First-principles data

adsorbate-free hexagonal-phase La2O3(0001), ordered monolayer of the carboxylic acid C9H18O2 (R-COOH → RCOO* + H*, R = octyl, H* on a surface anion), 3.74 molecules/nm², 2 per cell; optB88-vdW on rev-vdW-DF2 geometries (remark: this kind of calculation missed its lab check; such changes were mostly too negative; includes a rearrangement of the surface); work function shift relative to the uncoated surface, from the vacuum potential step in the absence of band bending: -0.95 eV
tetragonal GeO2, substitutional chromium impurity at the germanium site, N↑ − N↓ equivalent to 1 μB at q = +1 and 2 μB at q = 0; HSE06 + one-dimensional multiphonon theory (remark: other routes probably dominate; depends on where the coupling is taken; such values missed their lab check badly, and real capture can be far faster); hole trapping cross-section at 300 K, direct multiphonon mechanism, trap charge 0 before capture: 1.7e-19 cm²; hole trapping cross-section at 150 K, direct multiphonon mechanism, trap charge 0 before capture: 1.7e-19 cm²; hole trapping cross-section at 450 K, direct multiphonon mechanism, trap charge 0 before capture: 2.1e-19 cm²; direct multiphonon rate coefficient for hole capture at T = 300 K into the defect with initial charge q = 0: 1.7e-12 cm³/s; thermal activation energy of σ_p near 300 K, hole capture by the defect in charge state 0: 0.01 eV
parallel CdCl2/ZrSe2 bilayer (CdCl2 on top) in AbC CaB stacking, stacking sequence read from the bottom up, capital letters denote anions, lattice-matched by strain; optB86b-vdW (remark: not checked against measurements; sensitive to the choice of valence shells); stacking energy relative to AbC AbC: 69.29 meV per unit cell; vertical separation between the closest atomic planes of neighboring layers: 3.625 Å
ordered In0.125Al0.875N (Cm, no. 8), silicon interstitial, ordered alloy; DD-RSH-CAM (remark: a lower state may be missing; not converged with the cell's size; this method missed its lab check); (0/-1) CTL below the CBM: 1.10 eV